Q: What does r2SCAN meta-GGA give for NbV2Al2 (space group C2/m, monoclinic)?
A: The Nb-site Vzz is 9.37 ×10²¹ V/m², the (Vxx − Vyy)/Vzz at the Nb site is 0.08, the absolute value of eQV_zz/h at the niobium nucleus is 72.5 MHz, the highest zero-field quadrupole resonance frequency of the Nb nuclei is 12.1 MHz, the V-site Vzz is 1.00 ×10²¹ V/m² and the (Vxx − Vyy)/Vzz at the V site is 0.54.

Task: estimate the r²SCAN+rVV10 result for Gd2PoS2 (space group P-3m1).
Answer: electron density-of-states effective mass 1.4 m_e, conduction band effective density of states Nc at 300 K 4.2e+19 cm⁻³, energy separation to the next conduction band of the same spin 0.21 eV, hole effective mass 0.87 m_e, valence-band density-of-states effective mass 1.1 m_e and VB effective density of states at 300 K 2.7e+19 cm⁻³

Task: estimate the r²SCAN+rVV10 result for C16H13N3S2 (space group P2_1, monoclinic).
Answer: electron effective mass m* 4.90 m_e

Q: What does r²SCAN+rVV10 give for TaNi2TeSe2 (space group P2_1/m, monoclinic)?
A: The reflectivity (450 nm) is 40 %, the reflectivity (550 nm) is 38 %, the reflectivity (633 nm) is 38 % and the reflectivity (650 nm) is 38 %.

Q: What does r2SCAN meta-GGA give for Ba3Mg8Ag3 (space group Immm, orthorhombic)?
A: The ε″ (interband, 3 eV) is 5.5 and the ε″ (interband, 5 eV) is 2.3.

Q: What does r²SCAN+U give for KFeB4O6F3 (space group P21/c)?
A: The occupation n_3p per K atom is 6.0, the centroid of the occupied K 3p PDOS (E_VBM = 0) is -12.77 eV, the occupation n_3d per Fe atom is 6.2, the centroid of the occupied Fe 3d PDOS (E_VBM = 0) is -3.15 eV, the occupation n_2p per B atom is 1.0 and the centroid of the occupied B 2p PDOS (E_VBM = 0) is -7.50 eV.

Task: estimate the r²SCAN+rVV10 result for KYSnSe4 (space group P2_1, monoclinic).
Answer: formation energy relative to the convex hull 61 meV/atom, cohesive energy (E_coh) 4.10 eV atom⁻¹, crystal density 4.50 g/cm^3 and formation enthalpy with spin-orbit coupling -1.304 eV atom⁻¹

Q: What does r2SCAN meta-GGA give for CaPd3Ge (space group P4mm, tetragonal)?
A: The absolute value of eQV_zz/h at the germanium nucleus is 40.5 MHz and the highest zero-field quadrupole resonance frequency of the Ge nuclei is 6.74 MHz.

Task: estimate the HSE06 hybrid DFT result for SrEu(CN2)Cl2 (space group Cm).
Answer: computed smallest direct gap 3.31 eV

Q: What does r2SCAN meta-GGA give for CaIrGaAl (space group Cmc2_1, orthorhombic)?
A: The computed Eg^SOC is 0.00 eV.

Task: estimate the r2SCAN meta-GGA result for AuInO2 (space group P6_3/mmc, hexagonal).
Answer: ΔEf -1.17 eV atom⁻¹

Task: estimate the r2SCAN meta-GGA result for BaCo2B2 (space group I4/mmm, tetragonal).
Answer: σ_abs/V for a small spherical nanoparticle in water at λ = 400–700 nm 17 μm²/μm³ and σ_abs/V for a small spherical nanoparticle in water at λ = 700–1350 nm 7.7 μm²/μm³